Calculated properties

According to ωB97M(2) with measured sublimation enthalpies, the reaction Pt(MeCp)(CH3)3(g) + 41/4 O2(g) → Pt(s) + 9 CO2(g) + 11/2 H2(g) + 5/2 H2O(g) (remark: the same calculation in ωB97M-V missed its lab check) has a ΔH_298K for the reaction of -43.92 eV.
At the ωB97M-V with measured sublimation enthalpies and rev-vdW-DF2's formation energy of the solid level, the reaction Ni(CH2CHCH2)2(g) + 3 SiH3Cl(g) → NiSi2(s) + SiCl3CH2CHCH2(g) + CH3CHCH2(g) + 4 H2(g) (remark: this method missed its lab check) shows a ΔH_298K for the reaction of -3.87 eV.
At the ωB97M-V with measured sublimation enthalpies and rev-vdW-DF2's formation energy of the solid level, the reaction Ru(EtCp)2(g) + Al(CH3)3(g) → RuAl(s) + 14/3 CH3CCH(g) + 11/12 C2H4(g) + 7/6 CH4(g) (remark: this method missed its lab check) shows a ΔH_298K for the reaction of 6.90 eV.
At the ωB97M-V with measured sublimation enthalpies level, the reaction Co(tmeda)Cl2(g) + 1/2 Si2H6(g) → Co(s) + CH3N(CH3)CHCHN(CH3)CH3(g) + SiCl2(g) + 5/2 H2(g) (tmeda: tetramethylethylenediamine) (remark: this method missed its lab check) shows a ΔH_298K for the reaction of 2.12 eV.
At the ωB97M-V with measured sublimation enthalpies level, the reaction W((CH3)3CN)2(N(CH3)2)2(g) → W(s) + 2 CH3C(CH2)CH3(g) + 2 CH3NCH2(g) + 2 H2(g) + N2(g) (remark: this method missed its lab check) shows a ΔH_298K for the reaction of 2.82 eV.
According to ωB97M(2) with measured sublimation enthalpies, the reaction Ir(MeCp)(chd)(g) + 41/3 O2(g) → Ir(s) + 12 CO2(g) + 25/6 H2(g) + 10/3 H2O(g) (chd: 1,3-cyclohexadiene) (remark: the same calculation in ωB97M-V missed its lab check) has a ΔH_298K for the reaction of -57.73 eV.
At the ωB97M-V with measured sublimation enthalpies and rev-vdW-DF2's formation energy of the solid level, the reaction Cu(acac)2(g) + 3/2 [AlCl3]2(g) + 5/2 H2(g) → CuAl(s) + 2 Al(acac)Cl2(g) + 5 HCl(g) (acac: acetylacetonate) (remark: this method missed its lab check) shows a ΔH_298K for the reaction of 1.12 eV.
According to ωB97M-V with measured sublimation enthalpies and rev-vdW-DF2's formation energy of the solid, the reaction NiCp(NO)(g) + SiCl4(g) + 5 H2(g) → NiSi(s) + CpH(g) + 4 HCl(g) + NH3(g) + H2O(g) (remark: this method missed its lab check) has a ΔH_298K for the reaction of -2.55 eV.
According to ωB97M-V with measured sublimation enthalpies, the reaction Cu(hfac)2(g) + 3 (CH3)3CNH2(g) → Cu(s) + Hhfac(g) + 3 CH3C(CH2)CH3(g) + 3 HCN(g) + 2 CO(g) + 6 HF(g) (Hhfac: hexafluoroacetylacetone (enol), hfac: hexafluoroacetylacetonate) (remark: this method missed its lab check) has a ΔH_298K for the reaction of 4.89 eV.
At the CCSD(T) with measured sublimation enthalpies and rev-vdW-DF2's formation energy of the solid level, the reaction TaH3Cp2(g) + 2 SiH4(g) → TaSi2(s) + 2 CpH(g) + 9/2 H2(g) shows a ΔH_298K for the reaction of -0.76 eV.
At the CCSD(T) with measured sublimation enthalpies level, the reaction Mo(PhEt)2(g) → Mo(s) + 2 PhEt(g) (PhEt: ethylbenzene) shows a ΔH_298K for the reaction of -1.45 eV.
According to ωB97M(2) with measured sublimation enthalpies and rev-vdW-DF2's formation energy of the solid, the reaction Al(C2H5)3(g) + 12 Ti(CH3)Cl3(g) → Ti3Al(s) + 9 TiCl4(g) + 9 C2H2(g) + 33/2 H2(g) (remark: the same calculation in ωB97M-V missed its lab check) has a ΔH_298K for the reaction of 23.25 eV.
According to CCSD(T) with measured sublimation enthalpies and rev-vdW-DF2's formation energy of the solid, the reaction 2 Ni(dmap)2(g) + 13 AlH(CH3)2(g) → Ni2Al3(s) + 4 Al(dmap)(CH3)2(g) + 6 Al(CH3)3(g) + 13/2 H2(g) (dmap: 1-dimethylamino-2-propoxide) has a ΔH_298K for the reaction of -16.42 eV.
At the CCSD(T) with measured sublimation enthalpies level, the reaction Ru(Me-amd)2(CO)2(g) + 1/2 CH3OH(g) → Ru(s) + 4 HCN(g) + 5/2 CO(g) + 4 CH4(g) (Me-amd: N,N'-dimethylacetamidinate) shows a ΔH_298K for the reaction of 3.19 eV.
According to CCSD(T) with measured sublimation enthalpies and rev-vdW-DF2's formation energy of the solid, the reaction 5 Ti(N(CH3)2)4(g) + 12 SiHCl3(g) → Ti5Si3(s) + 9 SiCl4(g) + 20 CH3NCH2(g) + 16 H2(g) has a ΔH_298K for the reaction of 23.26 eV.
According to ωB97M(2) with measured sublimation enthalpies and rev-vdW-DF2's formation energy of the solid, the conversion of 5 Mo(CO)₆ and 6 SiH₂I₂ gas molecules into one formula unit of solid Mo₅Si₃ plus 3 SiI₄, 30 CO and 6 H₂ in the gas phase (remark: the same calculation in ωB97M-V missed its lab check) has a ΔH_298K for the reaction of 11.67 eV.
At the ωB97M-V with measured sublimation enthalpies level, the reaction Ni(acac)2(g) + 16 O3(g) → Ni(s) + 10 CO2(g) + 7 H2(g) + 16 O2(g) (acac: acetylacetonate) (remark: this method missed its lab check) shows a ΔH_298K for the reaction of -62.52 eV.
According to ωB97M-V with measured sublimation enthalpies, the reaction Rh(C2H4)2(acac)(g) + 16 H2O(g) → Rh(s) + 9 CO2(g) + 47/2 H2(g) (acac: acetylacetonate) (remark: this method missed its lab check) has a ΔH_298K for the reaction of 6.31 eV.
According to CCSD(T) with measured sublimation enthalpies and rev-vdW-DF2's formation energy of the solid, the reaction Ti(CH3)Cl3(g) + 7/2 [AlH(CH3)2]2(g) → TiAl(s) + 3 Al(CH3)3(g) + 3 Al(CH3)2Cl(g) + 7/2 H2(g) has a ΔH_298K for the reaction of 0.89 eV.
According to ωB97M(2) with measured sublimation enthalpies and rev-vdW-DF2's formation energy of the solid, TiSi₂(s) deposition via Ti(CH₃CH(CH₃)O)4(g) + 2 SiH₃CH₃(g) → TiSi₂(s) + 4 CH₃C(CH₃)O(g) + 4 H₂(g) + 2 CH₄(g) (remark: the same calculation in ωB97M-V missed its lab check) has a ΔH_298K for the reaction of 3.99 eV.